Simulation summary

With r²SCAN+U, we obtain for triclinic Ni2Al6O11 (No. 1) a formation energy of -2.94 eV/atom.